Task: estimate the r2SCAN result for Ag$_3$Ga$_8$Y$_3$ (Immm).
Answer: bulk modulus 89 GPa

Task: estimate the r2SCAN+rVV10 result for Al$_2$Bi$_6$Ca$_5$ (Pbam).
Answer: bulk modulus 38 GPa

Q: What does r2SCAN give for BaMg2P2 (P-3m1)?
A: The bulk modulus is 55 GPa.

Q: What does r2SCAN give for Tm2V3Ge4 (P21/c)?
A: The bulk modulus is 105 GPa.

Task: estimate the r2SCAN+rVV10 result for Bi$_2$GeSe$_4$ (R$\bar{3}$m).
Answer: bulk modulus 38 GPa

Q: What does r2SCAN+rVV10 give for BiSnO2Br (Cmcm)?
A: The bulk modulus is 55 GPa.

Q: What does r2SCAN+U give for O$_4$SnV (P$\bar{1}$)?
A: The bulk modulus is 212 GPa.

Q: What does r2SCAN+rVV10 give for C$_3$Cr$_2$Hf$_2$ (C2/m)?
A: The bulk modulus is 194 GPa.

Task: estimate the r2SCAN result for Fe$_2$Ge$_7$Y$_3$ (Cmmm).
Answer: bulk modulus 90 GPa

Q: What does r2SCAN give for GaNb$_3$Si (Cmmm)?
A: The bulk modulus is 191 GPa.

Task: estimate the r2SCAN result for Zr6ON (R-3).
Answer: bulk modulus 139 GPa

Q: What does r2SCAN+rVV10 give for Al$_{31}$As$_{24}$NbSb$_8$ (R3m)?
A: The bulk modulus is 71 GPa.

Task: estimate the r2SCAN result for CaPd$_3$ (Pm$\bar{3}$m).
Answer: bulk modulus 111 GPa

Task: estimate the r2SCAN result for Se$_3$SiTl$_2$ (P$\bar{1}$).
Answer: bulk modulus 16 GPa

Task: estimate the r2SCAN result for RbLaFe4As4 (P4/mmm).
Answer: bulk modulus 52 GPa

Q: What does r2SCAN give for AgInSe$_4$Sn (I$\bar{4}$)?
A: The bulk modulus is 28 GPa.